Simulation summary

CCSD(T)//ωB97X-D3(BJ) predicts that gaseous c-Si6H12 (name: cyclohexasilane) (remark: not checked against measurements) has a vertical detachment energy (VDE) of the anion of 1.14 eV.